a-HfO$_2$/a-In$_3$GaZn$_2$O$_8$ interface with a nearby oxygen vacancy, distance to interface 1 = 3.4 Å, in a-HfO$_2$, Hf coordination number 3, E$_F$ − E$_{VBM}$(a-In$_3$GaZn$_2$O$_8$) = 0, μ from the O$_2$ molecule by HSE06 (remark: one site in one model; the defect moves or rebonds away from this site; not converged with the cell's size; a lower structure may be missing; not checked against measurements) => defect formation energy in charge state +2 -0.99 eV
β-Ga2O3 [C2/m], Li on Ga's site, on the Ga site with 4 O neighbours at a mean 1.84 Å, net spin 2 μB at charge 0 and 1 μB at charge -1 by HISS + one-dimensional multiphonon theory with HSE06 coupling (remark: from an extrapolated curve; other routes probably dominate; such values missed their lab check badly, and real capture can be far faster) => electron capture cross section by direct multiphonon emission at 300 K for the defect in charge state 0 3.2e-24 cm²
amorphous HfO$_2$ with a surface OH density of 6.7 nm⁻², band of the bend of OH bonded to two Hf (the 5th highest in wavenumber of 5 such; one mode per cell), computational cell 1.2 nm² in area by PBEsol (remark: not checked against measurements; one small patch, and a learned potential made the glass) => out-of-plane IR intensity per cell 62 km/mol
Co(PF$_3$)$_4$(a) → Co(PF$_3$)$_3$(a) + PF$_3$(a), CoSi(100), Co/Si termination by RPBE//rev-vdW-DF2 (remark: the path may rise further; only an estimate, as no saddle converged) => forward activation barrier from the adsorbed reactant 0.64 eV
P42/nmc Hf$_{0.5}$Zr$_{0.5}$O$_2$ containing 12.5 cation% Al, 6.25 cation% Ti and compensating vacancies on 3.12% of O sites, cell and ions relaxed to zero stress, single Hf$_{13}$Zr$_{13}$Al$_4$Ti$_2$O$_{62}$ SQS cell by PBEsol (remark: not checked against measurements) => pseudocubic short-axis length 5.020 Å, intermediate edge length of the pseudocubic cell 5.035 Å, pseudocubic long-axis length 5.182 Å
interstitial O atom in the vicinity of the a-Al$_2$O$_3$/a-InGa$_3$Zn$_2$O$_8$ interface, host a-Al$_2$O$_3$, depth from interface 2: 2.9 Å, bonded neighbors: 2 O at q = +2, 3 Al at q = -2 by TASK (remark: one site in one model; the same calculation in HSE06 missed its lab check) => Hubbard U of the defect level, U_eff, with q = +1 as the middle charge state 1.32 eV, Hubbard U of the defect level, U_eff, with q = 0 as the middle charge state 0.76 eV, Hubbard U of the defect level, U_eff, with q = -1 as the middle charge state 0.21 eV
iridium [Fm$\bar{3}$m], under [110] uniaxial compressive stress by r2SCAN => initial modulus of elasticity 614 GPa
β-Si3N4(0001) with 6.0 NH2 and 6.0 NH per nm², etch step (*N)2(*NH)SiF + HF(g) → (*N)2SiF2···*NH2 (HF adding across the Si-N back bond (to *NH)), 1.50 nm² cell by r2SCAN+rVV10 => transition-state Bader charge of the reacting Si atom 3.25 e, transition-state Bader charge of the reacting N atom -1.84 e, transition-state Bader charge of the reacting F atom -0.83 e, transition-state Bader charge of the reacting H atom 0.52 e
zincblende SiGe, Ni atom occupying a Si lattice site (NiSi), alloy with ordered site occupancy, spin-only moment 1 μ_B at charge state -1, 2 μ_B at charge state -2 by r2SCAN (remark: the spin is unsure; such values missed their lab check) => E$_{rel}$ (q = -1, from the q = -2 geometry) 0.06 eV, electron–phonon coupling strength (Huang–Rhys factor) in charge state -1, from the geometry of charge state -2 4.2, accepting-mode phonon energy ħΩ for charge state -1, along the -1/-2 configuration coordinate 14 meV, E$_{rel}$ (q = -2, from the q = -1 geometry) 0.08 eV, electron–phonon coupling strength (Huang–Rhys factor) in charge state -2, from the geometry of charge state -1 5.5, accepting-mode phonon energy ħΩ for charge state -2, along the -1/-2 configuration coordinate 14 meV
substitutional Ti at the Si site 2.1 Å below the Sc-terminated ScSi(010) surface, axes c < a < b, Ti relaxes off the site by BEEF-vdW on rescaled rev-vdW-DF2 geometries (remark: the same calculation in rev-vdW-DF2 missed its lab check on pure metals; a host atom moved far off its site) => E$_f$(Ti_Si) with respect to solid Ti and Si 2.86 eV
the gas-phase dissociation CFClI → CClI + F by ωB97M-V//ωB97X-D3(BJ) (remark: not checked against measurements) => D_0 4.29 eV
amorphous oxide with a metal composition of In:Ga:Zn = 1:4:1, Ga atom (neighbours O at 1.86, 1.86, 1.86 and 2.02 Å; nearest metal Zn at 2.75 Å; 1.96 Å from the defect) at an O vacancy (charge +1; the missing O was bonded to 3 Ga and 1 Zn; nearest metals Ga at 1.7 Å, Ga at 2.0 Å, Ga at 2.4 Å, Zn at 2.6 Å and Ga at 3.6 Å) by LAK on r2SCAN geometries (remark: a learned potential made the glass; this form is never the stable one in HSE06) => site-projected s spin magnetisation (PAW sphere) 0.014 electrons, α minus β p-electron population in the atom's PAW sphere 0.021 electrons, n$_d$↑ − n$_d$↓ in the atom's PAW sphere 0.011 electrons